We ran r²SCAN with independent particles and HSE06's gap on BeS$_4$SiTl$_2$ (space group No. 5) and found that its Abbe number is 12.7, its spread of the onset of absorption between polarisations is 0.17 eV, its electronic permittivity by independent particles is 5.66, its limiting solar efficiency of a film 500 nm thick is 2.7 % and its absorption coefficient at 589 nm is 0.00 per μm.
In the lab, ZrO2 (phase not stated) shows an electronic permittivity of 4.8 (refractive index squared). We ran r²SCAN with independent particles and G0W0's gap on monoclinic zirconium oxide and found that its Abbe number is 43.5, its spread of the onset of absorption between polarisations is 0.56 eV, its electronic permittivity by independent particles is 4.35, its limiting solar efficiency of a film 500 nm thick is 0.0 % and its absorption coefficient at 230 nm is 0.00 per μm.
When Hg$_2$NbO$_6$Ta (space group No. 1) is calculated with r²SCAN with independent particles and HSE06's gap, the Abbe number is 18.2, the spread of the onset of absorption between polarisations is 0.46 eV, the electronic permittivity by independent particles is 4.35, the limiting solar efficiency of a film 500 nm thick is 0.0 % and the absorption coefficient at 589 nm is 0.00 per μm.
In experiments on BaTiO3 (P4mm), the electronic permittivity is 5.76 (square of refractive index). We ran r²SCAN+rVV10 with independent particles and HSE06's gap on tetragonal barium titanium oxide and found that its Abbe number is 19.9, its spread of the onset of absorption between polarisations is 0.41 eV, its electronic permittivity by independent particles is 5.07, its limiting solar efficiency of a film 500 nm thick is 0.5 % and its absorption coefficient at 589 nm is 0.00 per μm.